1. Si in No. 227, Zn substituting for Si at the 90° Shockley partial, Burgers vector 1/6⟨112⟩, line along ⟨110⟩, glide plane (111), core structure: glide set, with the double-period reconstruction, one defect per 15.4 Å of line: r2SCAN meta-GGA (remark: not checked against measurements) transition level above the bulk valence band (0/-1, at the core) 0.42 eV, transition level above the bulk valence band (+1/0, in the bulk) 0.01 eV, transition level above the bulk valence band (0/-1, in the bulk) 0.16 eV, transition level above the bulk valence band (-1/-2, in the bulk) 0.45 eV
2. CSi in No. 216, B_Si substitutional defect in the Si core of a pure-edge Lomer dislocation, Burgers vector 1/2⟨110⟩, line along ⟨110⟩, glide plane (001), core structure: 5/7 ring, one defect per 12.3 Å of line: r2SCAN meta-GGA (remark: not checked against measurements; the crystal between the cell's cores is strongly sheared) transition level above the bulk valence band (+1/0, at the core) 0.81 eV, transition level above the bulk valence band (0/-1, at the core) 0.86 eV, transition level above the bulk valence band (+1/0, in the bulk) 0.01 eV, transition level above the bulk valence band (0/-1, in the bulk) 0.13 eV
3. CdTe in F-43m, interstitial Cu at the Te core of the Frank partial of interstitial type, Burgers vector 1/3⟨111⟩, line along ⟨110⟩, fault plane (111), lowest core structure found, one defect per 18.5 Å of line: HSE06 on r²SCAN geometries (remark: not checked against measurements; includes the potential of a charged line, which depends on the cell) transition level above the bulk valence band (+1/-1, at the core) 1.02 eV
4. SeZn in No. 216, Cu interstitial at the Zn-core 30° Shockley partial dislocation, Burgers vector 1/6⟨112⟩, line along ⟨110⟩, glide plane (111), core structure: glide set, unreconstructed, one defect per 16.0 Å of line: HSE06 on r²SCAN geometries (remark: not checked against measurements; includes the potential of a charged line, which depends on the cell) transition level above the bulk valence band (+1/-1, at the core) 1.57 eV
5. GaAs in F-43m, interstitial Be at the Ga core of the 30° Shockley partial, Burgers vector 1/6⟨112⟩, line along ⟨110⟩, glide plane (111), core structure: glide set, with its core atoms paired along the line, one defect per 16.0 Å of line: r2SCAN meta-GGA (remark: not checked against measurements; includes the potential of a charged line, which depends on the cell) transition level above the bulk valence band (+2/0, at the core) 0.58 eV
6. GaN in No. 186, Na replacing Ga at an edge-type threading dislocation with an a-type Burgers vector, Burgers vector 1/3⟨11-20⟩, line along [0001], glide plane (1-100), core structure: 8 ring, one defect per 10.4 Å of line: HSE06 on r²SCAN geometries (remark: not checked against measurements) transition level above the bulk valence band (-1/-2, in the bulk) 1.07 eV
7. AlSb in No. 216, substitutional Cd on the Al site at the Al-core 90° Shockley partial, Burgers vector 1/6⟨112⟩, line along ⟨110⟩, glide plane (111), core structure: glide set, with the double-period reconstruction, one defect per 17.5 Å of line: HSE06 on r²SCAN geometries (remark: not checked against measurements; includes the potential of a charged line, which depends on the cell) transition level above the bulk valence band (+1/-1, at the core) 0.80 eV
8. InP in No. 216, Sn_In substitutional defect at a 30° Shockley partial with P core, Burgers vector 1/6⟨112⟩, line along ⟨110⟩, glide plane (111), core structure: glide set, with its core atoms paired along the line, one defect per 16.7 Å of line: HSE06 on r²SCAN geometries (remark: not checked against measurements; includes the potential of a charged line, which depends on the cell) transition level above the bulk valence band (+1/-1, at the core) 1.04 eV
9. AsB in No. 216, In_B substitutional defect at a 90° Shockley partial with As core, Burgers vector 1/6⟨112⟩, line along ⟨110⟩, glide plane (111), core structure: glide set, with the double-period reconstruction, one defect per 13.5 Å of line: HSE06 on r²SCAN geometries (remark: not checked against measurements; includes the potential of a charged line, which depends on the cell) transition level above the bulk valence band (0/-2, at the core) 0.81 eV
10. C in No. 227, tungsten impurity on a carbon site at a pure-edge Lomer dislocation, Burgers vector 1/2⟨110⟩, line along ⟨110⟩, glide plane (001), core structure: 5/7 ring, one defect per 10.1 Å of line: HSE06 on r²SCAN geometries (remark: not checked against measurements; the crystal between the cell's cores is strongly sheared) transition level above the bulk valence band (+1/0, in the bulk) 1.29 eV, transition level above the bulk valence band (0/-1, in the bulk) 4.28 eV
11. AlP in No. 216, substitutional Zn on the Al site at the Al-core 30° Shockley partial, Burgers vector 1/6⟨112⟩, line along ⟨110⟩, glide plane (111), core structure: glide set, with its core atoms paired along the line, one defect per 15.5 Å of line: r2SCAN meta-GGA (remark: not checked against measurements) transition level above the bulk valence band (0/-1, in the bulk) 0.15 eV